Computed values

r²SCAN+rVV10 gives germanium-doped tetragonal-phase Hf0.75Zr0.25O2 (P42/nmc), doping level 6.25% of cation sites (σ = 0, single SQS configuration, Hf23Zr7Ge2O64) (remark: the tetragonal cell is distorted, and is tetragonal only on average; the cell is held, and may deform if free) a mean Born effective charge on Ge atoms of 3.95 e, a mean Born effective charge on Hf atoms of 5.25 e, a mean Born effective charge on Zr atoms of 5.35 e and a mean Born effective charge on O atoms of -2.60 e.
r2SCAN meta-GGA gives an O atom (bonded to 4 Zn; 3.25 Å from the defect) at interstitial H (charge +1; as a hydroxyl; nearest metals Zn at 2.2 Å, Ga at 2.5 Å, Zn at 2.5 Å, Zn at 2.9 Å and Ga at 3.0 Å) in amorphous Ga-Zn oxide (Ga:Zn = 1:2) (remark: such values missed their lab check; a learned potential made the glass) a ¹⁷O quadrupolar coupling constant C_Q of 3.14 MHz and an electric field gradient asymmetry parameter of 0.62.
HSE06 hybrid DFT gives As on Si's site with added H near the interface of SiO2 on Si0.75Ge0.25(001) strained to Si (located in Si0.75Ge0.25, interface 1 at a distance of 3.5 Å) (remark: one site in one model; one charge is only metastable; the passivant doesn't stay bonded at the defect; its depth differs with its charge; this method missed its lab check) an energy of the +1/0 transition level relative to the valence-band edge of Si0.75Ge0.25 of -0.06 eV.
rev-vdW-DF2 gives the surface reaction Cu(hfac)(cod)* -> Cu(cyclo[CCH2CH2CHCHCH2CH2CH])(hfac)* + H* over the Al-terminated (001) surface of θ-phase CuAl2 precovered with 1.6 CH3CH(CH2)CH3 per nm² (1.83 nm² cell, cod: 1,5-cyclooctadiene, hfac: hexafluoroacetylacetonate) (remark: the layer has a lower arrangement that the search missed; the barrier may be too high, as the path starts above the reactants' lowest state; the barrier may be too low, as DFT didn't follow the whole path) a transition-state C–H bond length for the bond being broken of 1.41 Å, an abs(ν_imag) at the TS, rigid slab of 758 cm^-1, a net adsorbate charge at the transition state from Bader analysis of -2.95 e and a ZPE(TS) − ZPE(reactant state) of -0.18 eV.